First-principles data

Q: What does r²SCAN give for the Be(Si) defect in trigonal magnesium orthosilicate [#164] (1 in 6)?
A: The total magnetic moment per cell is 2 μB and the largest local spin magnetic moment μ_spin is 0.469 μB.

Task: estimate the r²SCAN+D3(BJ) result for P substituting for Se (site 3 of 3) in Hf3Sn2S7Se3 [P3m1] (1 in 9) (remark: doubtful: the moment doesn't fit the electron count, so bands are partly filled on this k-mesh).
Answer: total magnetic moment per cell 0.750 μB and largest local spin magnetic moment μ_spin 0.173 μB